First-principles data

Task: estimate the r²SCAN+rVV10 result for C10H10N2O6 (P21/c).
Answer: electron effective mass along the b axis 12 m_0, conduction-band effective mass at 7° from the normal to the (001) plane 15 m_0 and electron effective mass at 7° from the a axis 40 m_0

Task: estimate the r2SCAN meta-GGA result for Li₃Pa₂PuSe₆ (C2/m).
Answer: effective electron mass in the a direction 1.5 m_0, electron effective mass along the b axis 1.7 m_0 and out-of-plane (⊥ ab) electron effective mass m* 20 m_0